Calculations on methoxo(methyl)bis(methylcyclopentadienyl)hafnium adsorbed on clean a-Al2O3 surface (supercell area of 1.11 nm²) with r2SCAN+rVV10 (remark: one patch of a glass that a learned potential made; the adsorbed molecule has a nearly broken bond) yield a shortest distance from the molecule's O to the surface's Al of 1.77 Å, a shortest distance from the molecule's Hf to the surface's O of 2.19 Å, an elongation of the molecule's most stretched Hf-O bond on adsorption of 20 % and a net Bader charge of the adsorbed molecule of -0.10 e.